{"compound": "TiN(111) with a mixed O/OH termination (O:OH = 2:1) filling all sites of the next N layer", "system": "N atom (in C8H27HfN4; bonded to H, 2 C and Hf; donating an H bond to O; one of 3 alike) of reacted Hf(NMe2)4 (turned into C8H27HfN4 (with H3 from the slab, on O)), 0.62 nm⁻² coverage", "method": "r²SCAN ΔSCF on r²SCAN+rVV10 geometries", "remark": "its lab check passed, but had no case like this; an idealized termination; other products may be lower", "initial-state N 1s chemical shift referenced to the substrate signal [eV]": 1.89}
{"compound": "β-Si3N4(0001) with 6.0 Si-H and 6.0 NH per nm²", "system": "surface N atom (bonded to 2 Si, and to O of the adsorbate; 0.3 Å above the adsorbate-free surface's top heavy atom) beside reacted O3 (split into OH (with H from the slab, on Si), O (on Si) and O (on N)), 0.67 nm⁻² coverage", "method": "r²SCAN ΔSCF on r²SCAN+rVV10 geometries", "remark": "its lab check passed, but had no case like this; other products may be lower", "initial-state N 1s chemical shift referenced to the substrate signal [eV]": 3.06}